Computed values

Task: estimate the DFT (PBE) result for TaNb3N4 (P-6m2) (+0.75% biaxial strain in the (0001) plane).
Answer: strain normal to the (0001) plane -0.253 %